Simulation summary

the Y-Cu-Ga compound Y3Cu3Ga8 (Immm, orthorhombic) was studied in r²SCAN, where its mean Bader charge (Y) equals 1.60 e, its mean Bader charge (Cu) equals -0.34 e and its mean Bader charge (Ga) equals -0.47 e.

Within r²SCAN, the Y-Au-Al compound Y2Au4Al3 (Cmce, orthorhombic) is found to have a mean Bader charge (Y) of 1.76 e, a mean Bader charge (Au) of -2.07 e and a mean Bader charge (Al) of 1.59 e.

MgIn8Ga2 (Cmmm) was studied in r²SCAN, where its mean Bader charge (Mg) equals 1.39 e, its mean Bader charge (In) equals -0.12 e and its mean Bader charge (Ga) equals -0.21 e.

Within r²SCAN, the Sc-Pd-Zn compound ScPd2Zn2 (C2/m, monoclinic) is found to have a mean Bader charge (Sc) of 1.62 e, a mean Bader charge (Pd) of -0.88 e and a mean Bader charge (Zn) of 0.07 e.

the Sc-Co-Ir compound Sc2CoIr (P4/mmm, tetragonal) was studied in r²SCAN, where its mean Bader charge (Sc) equals 1.53 e, its mean Bader charge (Co) equals -1.28 e and its mean Bader charge (Ir) equals -1.78 e.

Tl3ScSb2Te6 (C2/m, monoclinic) was studied in r2SCAN+rVV10, where its mean Bader charge (Tl) equals 0.45 e, its mean Bader charge (Sc) equals 1.68 e, its mean Bader charge (Sb) equals 0.68 e and its mean Bader charge (Te) equals -0.73 e.

C8H13Cl2N5O4Zn (P-1, triclinic) was studied in r2SCAN+rVV10, where its mean Bader charge (Zn) equals 1.23 e, its mean Bader charge (C) equals 0.95 e, its mean Bader charge (O) equals -1.21 e, its mean Bader charge (N) equals -1.31 e, its mean Bader charge (H) equals 0.31 e and its mean Bader charge (Cl) equals -0.68 e.

Within r2SCAN+rVV10, C7H8MnN4O3 (P-1, triclinic) is found to have a mean Bader charge (Mn) of 1.57 e, a mean Bader charge (C) of 0.27 e, a mean Bader charge (O) of -1.28 e, a mean Bader charge (N) of -0.51 e and a mean Bader charge (H) of 0.30 e.